Computed values

Compound; Space group; System; Functional; Remark; Result
YBi2S4Cl; C2/m; -; DFT (r2SCAN); -; "lattice constant a 12.83 Å; unit-cell parameter b 3.977 Å; unit-cell parameter c 8.593 Å; crystal density 5.609 g/cm^3; mean nearest-neighbor separation 2.764 Å; angle β between the conventional lattice vectors a and c 115.1 °"
L10 PdMn; -; -; DFT-PBEsol; not the ground state; net magnetization 2.23 μB per atom
Ag2ClI; P3m1; +1% uniaxial strain along [11-20]; DFT-PBEsol; -; cell volume per atom 29.5 Å^3/atom
AlAgGeS4; I-4; +1% uniaxial strain along [001]; DFT-PBEsol; -; mean transverse normal strain -0.467 %
LiSc2BiO6 (lithium scandium bismuth oxide); R3; R3 order with 12% unlike pairs; DFT-PBEsol; doubtful; direction-averaged hole mass mh (harmonic mean) 4.283 m₀
CI3F; Pnma; -; rVV10; -; cell volume per atom 30.8 Å^3/atom
Sn2Ti2S7Se; P3m1; -; HISS; -; computed E_gap 0.98 eV
V-Zn compound V8Zn; I4/mmm; +0.5% uniaxial strain along [100]; PET-OMat-S (machine-learned potential); -; cell volume per atom 13.6 Å^3/atom
ZnHg5Se5Te; P3; -; ωB97X; -; computed minimum direct energy gap 4.129 eV
Ga3Ba3Si2SbO14; P321; -; hybrid DFT (HSE06); -; computed E_gap 5.38 eV
BaCaPb4; Pnma; +1.5% biaxial strain in the (010) plane; PET-OMat-S (machine-learned potential); -; cell volume per atom 35.3 Å^3/atom
La2MnCuSi4 (lanthanum manganese copper silicide); Amm2; -; MS-B86bl; -; "density of states N(E) averaged over approximately EF ± 0.2 eV 0.439 states/eV per atom; spin polarization near the Fermi level -33.84 %; maximum local spin moment 2.555 μ_B"
vanadium monoselenide (VSe); P63/mmc; +1.6% uniaxial strain along [1-100]; DFT (LDA); not the ground state; net magnetization 1.30 μB per atom
Zr3Ti2Si3 (zirconium titanium silicide); Cmcm; -; PET-OMat-S (machine-learned potential); -; bulk modulus B0 127 GPa
Pb2BiNbO6 (lead bismuth niobium oxide); C2/m; -; WC; -; ΔEf -1.77 eV atom⁻¹
Zr-Pt-Ni-Pd compound Zr4Pt2NiPd; P1; P1 order with 67% unlike pairs; PET-OMat-S (machine-learned potential); -; cell volume per atom 18.6 Å^3/atom